DFT results

Q: What does HSE06 give for a Cl atom occupying an O lattice site (next to 1 W) in Ba₂WMoO₈ (I4̄) (1 out of 16) (remark: doubtful: differences from other cells or methods may come from unequal k-meshes, smearings or other settings)?
A: The largest atomic spin magnetic moment is 0.401 μB.

Q: What does r²SCAN give for NaLi₂CoF₆ (R3)?
A: The largest atomic spin magnetic moment is 3.237 μB.

Q: What does r²SCAN give for the (001) surface plane of trirutile nickel tantalate (film thickness 13.5 Å)?
A: The largest atomic spin magnetic moment is 1.698 μB.

Task: estimate the r²SCAN+rVV10 result for the (100) surface plane of TlCuBiCl₆ (C2) (film thickness 10.4 Å).
Answer: largest atomic spin magnetic moment 0.584 μB

Q: What does HSE12s give for the (112̄0) surface plane of PbMn₂Cl₆ (P3̄1m) (film thickness 9.7 Å)?
A: The largest atomic spin magnetic moment is 4.668 μB.

Q: What does HSE06+D3(BJ) give for an ultrathin sheet of HfTiV₂Se₈ (C2/m) (1 ML)?
A: The largest atomic spin magnetic moment is 1.656 μB.

Q: What does M06-SX give for a neutral Rb monovacancy in Rb₂OsF₆ (P3̄m1) (supercell of 27 atoms) (remark: doubtful: the cell's symmetry or starting geometry may have kept it from a lower structure)?
A: The largest atomic spin magnetic moment is 1.974 μB.

Task: estimate the r²SCAN result for a Bi atom occupying a Zn lattice site in KZnB₃O₆ (P1̄) (1 out of 4) (remark: doubtful: two programs disagree under PBEsol).
Answer: largest atomic spin magnetic moment 0.178 μB

Task: estimate the AM05+U result for ilmenite nickel titanium oxide (remark: not the ground state).
Answer: largest atomic spin magnetic moment 1.768 μB
When it is measured, the ordered moment is 2.2 μB (trigonal, for Ni, 4.2 K).

Q: What does vdW-DF give for the (100) surface plane of Li₂RuSnO₆ (Pnn2) (film thickness 9.8 Å) (remark: doubtful: the smearing may have much effect on the result)?
A: The largest atomic spin magnetic moment is 1.686 μB.

Task: estimate the r²SCAN result for gadolinium pyrogermanate (Gd₂Ge₂O₇) (C2/m).
Answer: largest atomic spin magnetic moment 6.751 μB

Task: estimate the DD-RSH-CAM result for a Bi atom occupying a Te lattice site (next to 1 Ag and 2 In) in AgIn₄AlTe₈ (P4̄2m) (1 out of 16).
Answer: largest atomic spin magnetic moment 0.344 μB